DFT results

Within r²SCAN ΔSCF on HSE06 geometries, an O atom (bonded to 2 Si at 1.65 to 1.68 Å and 1 La at 2.48 Å; bonded to the added La; 0.6 Å into the amorphous SiO2 from the interface) at an O vacancy with 2 La in place of Hf and Zr beside it (charge 0; 0.8 Å into the orthorhombic Hf0.5Zr0.5O2 from the interface) in a stack of amorphous SiO2 with an orthorhombic Hf0.5Zr0.5O2(100) overlayer (remark: atoms' shifts narrowly missed their lab check; one small model of the interface; the alloy is an ordered stand-in; includes a wider rearrangement of the stack; atoms move off their sites; includes this model's interface dipole) is found to have an O 1s core-level binding-energy shift relative to the mean line inside the defect-free orthorhombic Hf0.5Zr0.5O2 of 2.52 eV.